Computed values

Task: estimate the r²SCAN+SOC result for electron carriers in rhombohedral Ba3InRhO6 (R-3c).
Answer: (S²σ/τ)_max at T = 300 K 2.7 ×10¹⁰ W/(m K² s), (S²σ/τ)_max at T = 600 K 5.9 ×10¹⁰ W/(m K² s) and (S²σ/τ)_max at T = 900 K 9.6 ×10¹⁰ W/(m K² s)

Q: What does r²SCAN+SOC give for holes in triclinic C2H5KN3O4PS (P-1) (remark: The holes are so heavy that they may hop rather than move in bands, which the calculation assumes)?
A: The (S²σ/τ)_max at T = 300 K is 2.0 ×10¹⁰ W/(m K² s), the (S²σ/τ)_max at T = 600 K is 1.5 ×10¹⁰ W/(m K² s) and the (S²σ/τ)_max at T = 900 K is 1.3 ×10¹⁰ W/(m K² s).

Q: What does r²SCAN+SOC give for electrons in Na5WO4N (Cmc21)?
A: The (S²σ/τ)_max at T = 300 K is 8.2 ×10¹⁰ W/(m K² s), the (S²σ/τ)_max at T = 600 K is 12 ×10¹⁰ W/(m K² s) and the (S²σ/τ)_max at T = 900 K is 12 ×10¹⁰ W/(m K² s).

Q: What does HSE06 hybrid DFT give for electrons in PrTeCl (P4/nmm)?
A: The (S²σ/τ)_max at T = 300 K is 2.9 ×10¹⁰ W/(m K² s), the (S²σ/τ)_max at T = 600 K is 8.0 ×10¹⁰ W/(m K² s) and the (S²σ/τ)_max at T = 900 K is 14 ×10¹⁰ W/(m K² s).